First-principles data

r²SCAN+rVV10 gives Ge(111), with one Cl on each top Ge atom (1.25 nm² cell) an E_VBM − E_vac for the upper half of the slab of -6.13 eV and a conduction band minimum of the slab's upper half relative to vacuum of -5.42 eV. HSE06//r²SCAN+rVV10 gives initially bare monoclinic WO3(001), after replacing 5.5 O per nm² by 2 Br each (1.08 nm² cell) (remark: a rebuilt layer, which a real surface needn't reach) an E_VBM − E_vac for the upper half of the slab of -7.49 eV and a conduction band minimum of the slab's upper half relative to vacuum of -6.09 eV. HSE06//r²SCAN+rVV10 gives Cu2O(111), initially unterminated, after 0.8 O/nm² were exchanged for 2 Cl each (cell area 1.24 nm²) (remark: a rebuilt layer, which a real surface needn't reach) an E_VBM − E_vac for the upper half of the slab of -5.95 eV and a conduction band minimum of the slab's upper half relative to vacuum of -5.32 eV. HSE06//r²SCAN+rVV10 predicts that tetragonal SrTiO3(001) (TiO2 termination), clean at the outset, after O→F exchange of 5.0 O per nm² with 2 F per O removed (cell area 1.21 nm²) (remark: a rebuilt layer, which a real surface needn't reach; the slab may be too thin) has an E_VBM − E_vac for the upper half of the slab of -7.98 eV and a conduction band minimum of the slab's upper half relative to vacuum of -4.31 eV. HSE06//r²SCAN+rVV10 gives hydroxylated α-Al2O3(1-102), with 4.1 terminal OH and 4.1 bridging OH per nm², after adsorbing 3.3 HF per nm² (1.22 nm² cell) (remark: the starting surface has a lower form) an E_VBM − E_vac for the upper half of the slab of -7.49 eV and a conduction band minimum of the slab's upper half relative to vacuum of -1.00 eV. r²SCAN+rVV10 predicts that partially F-exchanged GaN(10-10) (2.0 NH2 per nm² replaced by F), originally with one NH2 on each top Ga and one H on each top N (cell area 0.99 nm²) has an E_VBM − E_vac for the upper half of the slab of -5.97 eV and a conduction band minimum of the slab's upper half relative to vacuum of -3.11 eV. r²SCAN+rVV10 predicts that 4H-SiC(000-1), with one H on each top C atom, after replacing 1.0 H per nm² by F (0.98 nm² cell) (remark: on the hexagonally stacked one of this polytype's two terraces; this method missed its lab check on level shifts) has an E_VBM − E_vac for the upper half of the slab of -4.50 eV and a conduction band minimum of the slab's upper half relative to vacuum of -1.63 eV. HSE06//r²SCAN+rVV10 gives diamond(100)-(2×1), with one H on each dimer atom, after adsorbing 1.0 O per nm² (1.01 nm² cell) (remark: a rebuilt layer, which a real surface needn't reach; r2SCAN+rVV10 missed its lab check on level shifts) an E_VBM − E_vac for the upper half of the slab of -5.13 eV and a conduction band minimum of the slab's upper half relative to vacuum of -0.58 eV. HSE06//r²SCAN+rVV10 predicts that partially Br-exchanged AlN(10-10) (4.3 OH per nm² replaced by Br), originally with one OH on each top Al and one H on each top N (cell area 0.93 nm²) (remark: the starting surface has a lower form) has an E_VBM − E_vac for the upper half of the slab of -7.04 eV and a conduction band minimum of the slab's upper half relative to vacuum of -2.10 eV. HSE06//r²SCAN+rVV10 gives initially clean rutile TiO2(110) with 7.8 adsorbed HBr molecules per nm² (cell area 1.15 nm²) (remark: a rebuilt layer, which a real surface needn't reach; sensitive to the slab's thickness) an E_VBM − E_vac for the upper half of the slab of -7.92 eV and a conduction band minimum of the slab's upper half relative to vacuum of -6.15 eV. HSE06//r²SCAN+rVV10 predicts that a rearranged form of bare monoclinic ZrO2(001), after replacing 5.6 O per nm² by S (cell area 1.07 nm²) (remark: a rebuilt layer, which a real surface needn't reach) has an E_VBM − E_vac for the upper half of the slab of -7.51 eV and a conduction band minimum of the slab's upper half relative to vacuum of -4.40 eV. r²SCAN+rVV10 gives initially bare β-Si3N4(10-10), after adsorbing 4.5 HBr per nm² (1.32 nm² cell) (remark: a rebuilt layer, which a real surface needn't reach) an E_VBM − E_vac for the upper half of the slab of -6.24 eV and a conduction band minimum of the slab's upper half relative to vacuum of -1.81 eV.